Calculated properties

MoSe₂ (molybdenum diselenide), freestanding sheet
functional: DFT-PBEsol
E_vac − E_CBM: 3.8 eV

HgI₄Zn, freestanding sheet
functional: DFT-PBEsol
E_vac − E_CBM: 4.9 eV

S₃Sb₄Te₃, freestanding sheet, +0.5% biaxial strain in its plane
functional: LAK
remark: doubtful
E_vac − E_CBM: 5.0 eV

Sb2Se3, sheet, +2% uniaxial strain along a shortest lattice vector
functional: DFT-PBEsol
E_vac − E_CBM: 4.6 eV

BiGeInTe₄, freestanding sheet, -0.5% biaxial strain in its plane
functional: DFT (LDA)
remark: doubtful
E_vac − E_CBM: 4.8 eV

InI (indium(I) iodide), freestanding sheet, +1% uniaxial strain in its plane, at right angles to a shortest lattice vector
functional: DFT-PBE
E_vac − E_CBM: 2.8 eV

HfSeTe, sheet, +3.6% biaxial strain in its plane
functional: optB88-vdW
E_vac − E_CBM: 5.1 eV

Ge₂PtS₃Se₃, freestanding sheet, +2% biaxial strain in its plane
functional: DFT-PBE
remark: doubtful
E_vac − E_CBM: 5.0 eV